When Mg2Ge2P3As [Pm] is calculated with mBEEF, the theoretical bandgap energy is 0.00 eV.

We ran r2SCAN meta-GGA on AuAl8 [I4/mmm] (+0.75% biaxial strain in the (100) plane) and found that its lattice parameter c is 4.006 angstrom, its ρ is 4.740 g/cm^3, its average nearest-neighbor distance ⟨dNN⟩ is 2.811 angstrom, its minimum first-shell distance around Al is 2.806 angstrom, its maximum distance from Al to its first-shell neighbors is 2.859 angstrom and its out-of-plane strain normal to (100) is -0.526 %.

When Ag4SiGeS6 [P1] is calculated with r2SCAN meta-GGA, the E_f is -0.38 eV atom⁻¹.

We ran r2SCAN+D3(BJ) on TeI4 [I41/amd] (+2.4% biaxial strain in the (001) plane) and found that its CBM effective mass is 1.23 mₑ.

When C6Al2Cl10N2S4 [P-1] (at 6 GPa) is calculated with r2SCAN+rVV10, the CBM effective mass is 1.40 mₑ.

When Ag2ZnSiTe4 [I-4] is calculated with DFT (PBEsol), the hole conductivity effective mass (directional harmonic mean) is 0.156 mₑ.

When Br [I4/mmm] is calculated with MGGAC, the average DOS within approximately ±0.2 eV of the Fermi level is 0.436 states/eV per atom and the mean Fermi speed is 12.52 10⁵ m/s.

When Rb2Ag2HfS4 [C222] is calculated with DFT (PBEsol) (remark: without LO-TO splitting), the highest phonon wavenumber at q = 0 (without LO–TO splitting) is 366 cm-1.

When ZrAgZn [P-62m] (+1.2% shear strain between [0001] and [1-100]) is calculated with HSE06 hybrid DFT, the average DOS within approximately ±0.2 eV of the Fermi level is 0.606 states/eV per atom, the E_strain is 0.442 meV/atom and the shear stress is 0.632 GPa.

We ran MS-B86bl on Ti2Co3Ir [R-3m] and found that its average DOS within approximately ±0.2 eV of the Fermi level is 1.316 states/eV per atom.

When SOI2 [P21/c] (at 1 GPa) is calculated with rev-vdW-DF2, the theoretical lowest direct bandgap is 1.099 eV.

When AsSeBr [P3m1] is calculated with HSEsol, the theoretical lowest direct bandgap is 1.654 eV and the median photon energy of the optical transitions is 3.869 eV.

We ran HSE06+D3(BJ) on C8O4Se2 [Pca21] (on the lattice of C8O4S2) and found that its theoretical lowest direct bandgap is 2.047 eV.

We ran PET-OMat-S+D3(BJ) (machine-learned potential) on C3Se8 [P-1] and found that its B0 is 17 GPa.

We ran r2SCAN meta-GGA on Sc9Al3N2 [P-3m1] (-1.5% biaxial strain in the (0001) plane) and found that its theoretical bandgap energy is 0.00 eV.

When Pb2Cd2SSe3 [Cm] (at 3 GPa) is calculated with sX-LDA, the theoretical bandgap energy is 0.78 eV.

We ran r2SCAN meta-GGA on Zr2CuAsP [P3m1] (at 10 GPa) and found that its ΔV/V is -6.339 %.

When Mg2AgCl5 [Cmcm] is calculated with DFT (PBEsol), the mean atomic volume is 22.5 Å3/atom.

When Rb2KNb3O9 [P3m1] (at 12 GPa) is calculated with revPBE0, the E_onset (α = 10 μm⁻¹) is 5.067 eV, the R at 589 nm is 13.77 %, the refractive index at 589 nm is 2.180, the extinction coefficient κ (λ = 589 nm) is 0.000, the refractive index at 193 nm is 2.665 and the extinction coefficient κ (λ = 193 nm) is 1.145.

We ran r2SCAN meta-GGA on MnFeCo2Ni4 [Pmm2] (-1.5% biaxial strain in the (001) plane) and found that its mean atomic volume is 11.0 Å3/atom.

When C6H11F6N2P [P21/c] (at 2 GPa) is calculated with HSE06+D3(BJ), the theoretical lowest direct bandgap is 6.131 eV.

We ran PET-OMat-S (machine-learned potential) on Nb2Mn4GeSi [P4/mmm] and found that its lowest q = 0 optical phonon frequency ν_opt (minus sign if imaginary) is 144.7 cm-1.

When C4H4GaI3N2 [P-1] (-0.8% biaxial strain in the (001) plane) is calculated with r2SCAN+D3(BJ) (remark: doubtful), the hole conductivity effective mass (directional harmonic mean) is 2.281 mₑ.

We ran HSE06 hybrid DFT on MgKCl3 [R-3] and found that its theoretical bandgap energy is 6.66 eV.

When MnFePtCo [Imm2] (-1.2% uniaxial strain along [100]) is calculated with DFT-LDA, the average DOS within approximately ±0.4 eV of the Fermi level is 1.455 states/eV per atom and the maximum site-projected spin moment is 2.089 μ_B.

When Co3PdNi4 [C2/m] (-2% biaxial strain in the (100) plane) is calculated with DFT (PBEsol), the average DOS within approximately ±0.2 eV of the Fermi level is 1.062 states/eV per atom, the spin polarisation of the electronic states near the Fermi level is -69.52 %, the maximum site-projected spin moment is 1.719 μ_B, the E_strain is 9.203 meV/atom and the mean in-plane stress σ∥ (positive = tensile) is -6.980 GPa.

We ran DFT (PBEsol) on NaCaTlSi [F-43m] and found that its lowest q = 0 optical phonon frequency ν_opt (minus sign if imaginary) is 62.01 cm-1.

We ran r2SCAN meta-GGA on Ag4Cd2SnGeS8 [Pm] and found that its minimum first-shell distance around Ag is 2.511 angstrom and its maximum distance from Ag to its first-shell neighbors is 2.576 angstrom.

We ran OFR2 on Ru3PtNiAl5 [P4mm] and found that its E_f is -0.76 eV atom⁻¹.

When cubic perovskite BaNbO3 is calculated with revTPSS, the average DOS within approximately ±0.2 eV of the Fermi level is 0.250 states/eV per atom.

When Cd6SnSiNF [F-43m] is calculated with HISS, the theoretical bandgap energy is 0.00 eV.

We ran r2SCAN+rVV10 on Cd4SSe3 [Pmm2] (on the lattice of Hg4SSe3) and found that its CBM effective mass is 0.10 mₑ.